Calculated properties

With r2SCAN with spin-orbit coupling, we obtain for CuZn2GaTe4 (I-42m) a r2SCAN overall share of valence-band-edge spins along a single axis of 50 %, a r²SCAN spin-splitting energy ΔE at the CBM of 0.000 meV, a r2SCAN k-linear spin-splitting coefficient at the CBM of 0.01 eV Å, a Rashba character of the spin texture around the conduction band minimum in r²SCAN of 0.00 % and a ΔE_valley (VBM, r2SCAN) of 0.000 meV.